Simulation summary

Calculations on VPd3 in Pm-3m (+1.5% uniaxial strain along [001]) with BEEF-vdW (remark: doubtful) yield a mean Fermi velocity of 2.115 10⁵ m/s.